[DFT (r2SCAN)] Mg2Zn3O5 (R3m), neutral O vacancy (site 4 of 5), 30-atom cell, from the pure elements: E_f = 4.72 eV
[DFT (r2SCAN)] YInAlGaO6 (R3, rhombohedral): elastic tensor component C33 = 213.2 GPa, elastic tensor component C44 = 84.80 GPa, highest Γ-point phonon frequency of the simulation cell = 706.8 1/cm, excess enthalpy over a mechanical mixture of R3 In2AlGaO6 and R3 Y2AlGaO6 = 20.48 meV per atom, ν_H = 0.276, longitudinal sound velocity v_l (polycrystalline) = 6.870 km/s
[SCAN] In4GaP4As (010) surface (Cm, monoclinic), 4.1 Å film: theoretical band gap = 1.91 eV
[MACE-MPA-0 (machine-learned potential)] TaNbC (P3m1), Hf substituting for Nb, 1 in 9: energy of substitution = -0.19 eV
[PET-OMat-S (machine-learned potential)] MoSi2-type Ti2Pd (I4/mmm), (100) surface, 4.6 Å film: E_surf = 2.02 J/m²
[PBE+D4] wurtzite GaAs (P63mc), (11-20) surface, 10.0 Å film (remark: doubtful: it includes the strain energy of another functional's geometry): E_surf = 0.78 J/m² [measured: GaAs (F-43m): surface energy = 0.73 J/m² (single crystal, (110) face, indentation bend fracture)]
[DFT-PBEsol] AlNO4 (001) surface (P21, monoclinic), 7.9 Å film: average nearest-neighbour interatomic distance = 1.392 angstrom, film thickness (nucleus to nucleus) = 11.51 angstrom, separation of the closest pair of atoms = 1.190 angstrom
[hybrid DFT (HSE06)] TiSnS4, free-standing 2D crystal: theoretical band gap = 0.92 eV